Within HSE06 ΔSCF on r²SCAN+rVV10 geometries, an O atom (bonded to O, and to O of the surface) of intact adsorbed O3 on bare m-HfO2(001) surface (adsorbed at an areal density of 0.95/nm²) (remark: its lab check passed, but had no case like this; the surface is metastable, as it has a lower form; at best metastable, as a reacted form is lower; a bond of the surface opens; less sure, as electrons probably drifted into a level that the hole pulls down) is found to have a binding energy Eb of the oxygen 1s level with respect to the vacuum level of the surface without adsorbates (calibrated to one measured line) of 540.83 eV and an oxygen 1s core-electron binding energy shift (ΔCEBE) from the same level in the substrate of 4.78 eV.
Within HSE06 ΔSCF on r²SCAN+rVV10 geometries, a surface O atom (bonded to H and Si, and to Ga of the adsorbate; donating an H bond to O; level with the adsorbate-free surface's top heavy atom) beside intact adsorbed Ga2Cl6 on silanol-terminated SiO2 (α-cristobalite, (101) face) with 4.9 single ≡Si–OH sites per nm² (adsorbed at an areal density of 0.61/nm²) (remark: its lab check passed, but had no case like this; partly dissociated, with a bond stretched by over 18%) is found to have a binding energy Eb of the oxygen 1s level with respect to the vacuum level of the surface without adsorbates (calibrated to one measured line) of 540.02 eV and an oxygen 1s core-electron binding energy shift (ΔCEBE) from the same level in the substrate of 2.07 eV.